[r2SCAN meta-GGA] NaTlO (space group P63mc): calculated minimum vertical gap between the valence and conduction bands = 1.95 eV
[HSE06 hybrid DFT] AsCu2LiSe4 (space group I-4, no. 82): calculated minimum vertical gap between the valence and conduction bands = 0.78 eV
[r2SCAN meta-GGA] Hg6Te7Tl2 (space group P-421m, no. 113): calculated minimum vertical gap between the valence and conduction bands = 0.98 eV
[HSE06 hybrid DFT] Al2PdS4 (space group I4/m, no. 87): calculated minimum vertical gap between the valence and conduction bands = 2.95 eV